Calculated properties

a collision-limit estimate on ωB97M-V//PBE0-D3(BJ) with Lindemann falloff predicts that the gas-phase reaction Hhfac → CF3C(OH)CHCO + CF3 (Hhfac: hexafluoroacetylacetone (enol), hfac: hexafluoroacetylacetonate) (remark: not checked against measurements) has a common logarithm of an upper bound to k in s⁻¹ at 300 °C, N₂ bath gas at 100 Pa of -13.2.
a collision-limit estimate on ωB97M(2)//PBE0-D3(BJ) with Lindemann falloff gives the gas-phase reaction Hdmpd → dmpd + H (Hdmpd: 2,4-dimethyl-1,3-pentadiene, dmpd: 2,4-dimethylpentadienyl) (remark: not checked against measurements) a common logarithm of an upper bound to k in s⁻¹ at 300 °C, N₂ bath gas at 100 Pa of -16.3.
transition-state theory on CCSD(T)//PBE0-D3(BJ) with Lindemann falloff gives the gas-phase reaction Sc(N(CH3)2)3 → ScH(N(CH3)2)2 + CH3NCH2 (remark: the same calculation in ωB97M-V missed its lab check on main-group rates; the saddle lies below the separated products) a common logarithm of an upper bound to k in s⁻¹ at 300 °C, N₂ bath gas at 100 Pa of 1.2.
a collision-limit estimate on ωB97M(2)//PBE0-D3(BJ) with Lindemann falloff predicts that the gas-phase reaction Ru(dmbd)(CO)3 → Ru(dmbd)(CO)2 + CO (dmbd: 2,3-dimethylbutadiene) (remark: not checked against measurements) has a common logarithm of an upper bound to k in s⁻¹ at 300 °C, N₂ bath gas at 100 Pa of 2.4.
a collision-limit estimate on r2SCAN-D4//PBE0-D3(BJ) with Lindemann falloff gives the gas-phase reaction Al(N(CH3)2)2(iPr-amd) → Al(CH3CH(CH3)NC(CH3)NCHCH3)(N(CH3)2)2 + CH3 (iPr-amd: N,N'-diisopropylacetamidinate) (remark: not checked against measurements) a common logarithm of an upper bound to k in s⁻¹ at 300 °C, N₂ bath gas at 100 Pa of -6.1.
a collision-limit estimate on CCSD(T)//PBE0-D3(BJ) with Lindemann falloff gives the gas-phase reaction BHI2 → BHI + I (remark: not checked against measurements) a common logarithm of an upper bound to k in s⁻¹ at 300 °C, N₂ bath gas at 100 Pa of -18.8.
a collision-limit estimate on CCSD(T)//PBE0-D3(BJ) with Lindemann falloff gives the gas-phase reaction Al(CH3CH(CH2)CH3)2Br → Al(CH3CH(CH2)CH3)2 + Br (remark: not checked against measurements) a common logarithm of an upper bound to k in s⁻¹ at 300 °C, N₂ bath gas at 100 Pa of -24.0.
a collision-limit estimate on ωB97M-V//PBE0-D3(BJ) with Lindemann falloff predicts that the gas-phase reaction CH3CHCHC(CH3)O → CH3CHCHCO + CH3 (remark: not checked against measurements) has a common logarithm of an upper bound to k in s⁻¹ at 300 °C, N₂ bath gas at 100 Pa of -12.9.
a collision-limit estimate on r2SCAN-D4//PBE0-D3(BJ) with Lindemann falloff gives the gas-phase reaction HBr → Br + H (remark: not checked against measurements) a common logarithm of an upper bound to k in s⁻¹ at 300 °C, N₂ bath gas at 100 Pa of -25.7.
a collision-limit estimate on r2SCAN-D4//PBE0-D3(BJ) with Lindemann falloff gives the gas-phase reaction Al(CH3CH(CH2)CH3)2(dmap) → Al(CH3CH(CH2)CH3)2 + dmap (dmap: 1-dimethylamino-2-propoxide) (remark: not checked against measurements) a common logarithm of an upper bound to k in s⁻¹ at 300 °C, N₂ bath gas at 100 Pa of -26.1.
a collision-limit estimate on ωB97M-V//PBE0-D3(BJ) with Lindemann falloff gives the gas-phase reaction cyclo[C(O)CH2CHCHCHCHCHCH] → cyclo[C(O)CHCHCHCHCHCHCH] + H (remark: not checked against measurements; a species has a lower, rearranged form) a common logarithm of an upper bound to k in s⁻¹ at 300 °C, N₂ bath gas at 100 Pa of -16.9.
a collision-limit estimate on ωB97M(2)//PBE0-D3(BJ) with Lindemann falloff gives the gas-phase reaction CuCl → Cu + Cl (remark: not checked against measurements) a common logarithm of an upper bound to k in s⁻¹ at 300 °C, N₂ bath gas at 100 Pa of -26.3.
a collision-limit estimate on ωB97M(2)//PBE0-D3(BJ) with Lindemann falloff predicts that the gas-phase reaction MoCp(CO)2(NO) → MoCp(CO)2 + NO (remark: not checked against measurements; a ground state's spin is unsure) has a common logarithm of an upper bound to k in s⁻¹ at 300 °C, N₂ bath gas at 100 Pa of -13.7.
a collision-limit estimate on PBE0-D3(BJ) with Lindemann falloff predicts that the gas-phase reaction Al(hfac)Cl2 → Al(hfac)Cl + Cl (hfac: hexafluoroacetylacetonate) (remark: not checked against measurements) has a common logarithm of an upper bound to k in s⁻¹ at 300 °C, N₂ bath gas at 100 Pa of -22.5.
a collision-limit estimate on PBE0-D3(BJ) with Lindemann falloff predicts that the gas-phase reaction iPr-dad → CH3CH(CH3)NCHCHNCHCH3 + CH3 (iPr-dad: 1,4-diisopropyl-1,4-diazabutadiene) (remark: not checked against measurements) has a common logarithm of an upper bound to k in s⁻¹ at 300 °C, N₂ bath gas at 100 Pa of -5.3.
a collision-limit estimate on ωB97M(2)//PBE0-D3(BJ) with Lindemann falloff gives the gas-phase reaction BHCl2 → BCl2 + H (remark: not checked against measurements) a common logarithm of an upper bound to k in s⁻¹ at 300 °C, N₂ bath gas at 100 Pa of -27.4.